First-principles data

LDA gives KTaO3 in its perovskite form (stress-free, space group Pm-3m, pseudocubic axes a ≤ b ≤ c) (remark: not checked against measurements) a mean bond angle at the anions that join octahedra of 180.0 degrees.
LDA on r²SCAN+rVV10 geometries predicts that Zr replacing Ti at the 180° (110) DW in tetragonal-phase PbTiO3 (with a and b clamped to SrTiO3, charge 0, defect at (0.5, 0.5, 0.5) of the non-polar parent's cell, one defect per 91 Å² of wall) (remark: not checked against measurements; may not be converged with the cell's length) has a barrier for the wall to step through the defect (easier direction) of 0.150 eV, a barrier for the wall to step through the defect (harder direction) of 0.151 eV, a highest overall climb for the wall to pass the defect (easier direction) of 0.470 eV, a highest overall climb for the wall to pass the defect (harder direction) of 0.471 eV and a barrier for the same area of wall without the defect of 0.373 eV.
rev-vdW-DF2 gives CH2NH2* on Al-terminated θ-CuAl2(001) a shortest bond from adsorbate C to surface Al of 2.06 Å, a shortest bond from adsorbate N to surface Al of 2.04 Å, a C-H bond length within the adsorbate of 1.10 Å, a C-N bond length within the adsorbate of 1.52 Å and a N-H bond length within the adsorbate of 1.03 Å.
transition-state theory on rev-vdW-DF2//r²SCAN+rVV10 predicts that tetrakis(dimethylamido)hafnium adsorbed on a full inhibitor layer of benzaldehyde (bound by benzaldehyde → C7H5O* + ½ H2; 2.5 per nm²), less one molecule per cell, on bare Ru(0001) (1.57 nm² cell, gas at 10 Pa) (remark: not checked against measurements; the inhibitors move aside, over an unknown barrier; with estimated vibrations) has a log10 of the equilibrium fractional coverage by the intact molecule, ignoring reactions (250 °C) of -12.0.
GGA-PBEsol predicts that the bcc W(110)/N/bcc W(110) junction with 3.5 N atoms per nm² (listed from the bottom up, close-packed rows parallel) (remark: the same calculation in r2SCAN missed its lab check; an idealized interface) has a work of separation (at the weakest cut) of 5.90 J/m².
DD-PBE0 on r²SCAN geometries predicts that a single Ca impurity in carbon-doped silicon oxide (SiCOH) with 25% CH2 bridging (Fermi level at mid-gap) (remark: not checked against measurements; the glass is a bond-switching model) has a most stable charge state of 2 e.
r²SCAN+rVV10 predicts that a single Ru adatom on Mo(110) with Pb in a quarter of its top layer (remark: not checked against measurements; the adatom is metastable, as it's lower once it enters or rearranges the surface; the added element's arrangement is assumed) has a hopping diffusion barrier in the easiest direction of 1.313 eV and a barrier for exchange with a surface atom of 0.548 eV.
ωB97M-V//ωB97X-D3(BJ) gives the gas-phase dissociation WO2I⁻ → WO2 + I⁻ (remark: not checked against measurements; spin-contaminated) a dissociation energy at 0 K of 3.07 eV.
r²SCAN+rVV10//rev-vdW-DF2 predicts that the conversion of the adsorbates Al(CH3CH(CH2)CH3)3Br and ScBr2 into the adsorbates Al(CH3CH(CH2)CH3)2Br and Sc(CH3CH(CH2)CH3)Br2 on Al3Sc(111) terminated by a mixed Al–Sc layer (remark: this method puts whole depositions too far uphill) has a reaction energy (each species adsorbed separately) of -0.85 eV.
binary-encounter-Bethe (BEB) theory on Hartree-Fock orbitals with an ωB97M-V threshold predicts that gaseous c-C5F10 (name: decafluorocyclopentane) (remark: its ionization threshold is unsure) has a peak total electron-impact ionization cross section of 15.2 Å².
r²SCAN ΔSCF on r²SCAN+rVV10 geometries predicts that a C atom (bonded to 2 H and 2 C; one of 2 alike) of intact adsorbed BuOH on hydroxylated monoclinic HfO2(-111), with 2.3 terminal OH and 2.3 bridging OH per nm² (coverage 0.76 per nm²) (remark: not checked against measurements) has a core-level C 1s binding-energy shift (relative to C bonded to 2 H and 2 C in gaseous BuOH, 1.51 and 1.52 Å from its heavy neighbours) of 0.00 eV, an initial-state part of the C 1s shift (relative to C bonded to 2 H and 2 C in gaseous BuOH, 1.51 and 1.52 Å from its heavy neighbours) of 1.08 eV and a final-state (screening) part of the C 1s shift (relative to C bonded to 2 H and 2 C in gaseous BuOH, 1.51 and 1.52 Å from its heavy neighbours) of -1.08 eV.
r²SCAN+rVV10 gives a brookite (TiO2)_16 cell with 1 O missing and 1 Pb occupying Ti positions (lowest arrangement found, stress-free) (remark: this method missed its lab check; the rutile cell is partly reconstructed; the rutile cell can't hold a distortion that may lower it; the brookite cell is partly reconstructed; these methods wrongly put other TiO2 phases below rutile; the brookite cell's phonons weren't tested) an energy relative to the rutile phase of -45.3 meV per formula unit.
HSE gives N on O's site in amorphous In-Ga-Zn oxide (In:Ga:Zn = 2:1:1) (at an O site originally bonded to Ga at 1.84 Å, Zn at 1.86 Å, In at 2.14 Å, Fermi level at the conduction band minimum, against ½N2 and ½O2) (remark: a learned potential made the glass; not checked against measurements, and a related check on crystals missed; a single hole may be bound too weakly; one site in one model) a formation energy (charge 0) of 4.59 eV.
ωB97M-V//r²SCAN+rVV10 gives the reaction La* + 3 F* + 3 CH3COOH(g) → La vacancy + La(CH3COO)3(g) + 3 HF(g) at a top La atom (originally bonded to 9 F) on LaF3(0001) (1.33 nm² cell) (remark: r2SCAN+rVV10 missed its lab check on which materials etch) an overall reaction energy per atom removed of 6.11 eV.
r²SCAN on r²SCAN+rVV10 geometries gives the reaction Si-O + H2O → Si-OH + H-O of one molecule with one Si-O bond in amorphous Si40O70 cell representing SiOₓ at x = 1.75 (at one 1.63 Å bond picked for a low transition state, with the attacked Si bonded to 4 O, and the leaving O to 2 Si at an angle of 137° to the bond) (remark: barely checked against measurements; the glass is a bond-switching model; probably about 0.2 eV too low, to judge by coupled cluster on molecules) a transition-state energy (relative to the free gas and the empty glass) of 0.48 eV and an activation barrier (from the molecule's lowest state beside the bond) of 0.82 eV.
HSE06 on r²SCAN geometries gives a Zn atom (bonded to 4 O at 1.95 to 2.07 Å) in amorphous In-Zn mixed oxide with a molar In-to-Zn ratio of 1:1 (defect-free, quenched sample 2) (remark: such values missed their lab check; a learned potential made the glass; the sign means little, as η is near 1) a quadrupole coupling C_Q of ⁶⁷Zn of 17.5 MHz.